First-principles data

According to r²SCAN+rVV10, orthorhombic LiMnPaSe$_{4}$ (Imma, orthorhombic) has a conduction-band effective mass along b of 3.8 m_e and an effective electron mass in the a direction of 11 m_e.

According to r²SCAN+rVV10, In2H2Te2SO11 (C2/c) has an electron mass 13° off the ab-plane normal of 0.68 m_e, a conduction-band effective mass along b of 1.3 m_e and an electron effective mass at 13° from the a axis of 1.3 m_e.

According to DFT (r2SCAN), monoclinic Na$_{2}$SnIr$_{2}$S$_{6}$ (C2/m, monoclinic) has a conduction-band effective mass along b of 1.8 m_e, an electron effective mass at 4° from the a axis of 2.4 m_e and an electron mass 4° off the ab-plane normal of 4.0 m_e.

At the r²SCAN+U level, CaNi2O4 (Pbcm) shows an electron effective mass along c of 0.78 m_e, an effective electron mass in the a direction of 1.0 m_e and a conduction-band effective mass along b of 1.3 m_e.

According to r²SCAN+rVV10, monoclinic K$_{2}$BaUTe$_{4}$ (P2/m, monoclinic) has a conduction-band effective mass along b of 2.2 m_e and an electron effective mass at 19° from the a axis of 43 m_e.

According to DFT (r2SCAN), hexagonal Cs$_{2}$W$_{3}$O$_{9}$(TeO$_{3}$) (P6$_{3}$, hexagonal) has a m$_{e}$* (∥ ab) of 2.5 m_e.

At the r²SCAN+U level, monoclinic SrMnF$_{5}$ (C2/c, monoclinic) shows an effective electron mass in the a direction of 5.2 m_e and a conduction-band effective mass along b of 12 m_e.

According to r²SCAN+rVV10, C11H16ClN3O6S2 (P-1) has an effective electron mass in the a direction of 16 m_e and an electron effective mass m* along a direction tilted 2° from the reciprocal axis b* of 46 m_e.

At the DFT (r2SCAN) level, monoclinic Tl$_{2}$RhF$_{5}$ (C2/c, monoclinic) shows an electron effective mass along c of 0.77 m_e.

At the DFT (r2SCAN) level, monoclinic KCoTiS$_{3}$ (P2$_{1}$/m, monoclinic) shows a conduction-band effective mass along b of 0.54 m_e, a m$_{e}$* at 14° from [101] of 1.6 m_e and a m$_{e}$* at 8° from [10$\bar{1}$] of 6.8 m_e.

At the r²SCAN+rVV10 level, monoclinic BaTiSe$_{3}$ (Cc, monoclinic) shows an electron mass 15° off the ab-plane normal of 0.38 m_e, an electron effective mass at 15° from the a axis of 1.1 m_e and a conduction-band effective mass along b of 1.6 m_e.

At the r²SCAN+rVV10 level, uzonite (As$_{4}$S$_{5}$) shows a conduction-band effective mass along b of 0.32 m_e, an electron effective mass m$_{e}$* at 7° from c of 0.95 m_e and an electron eff. mass (7° off the (100) normal) of 2.9 m_e.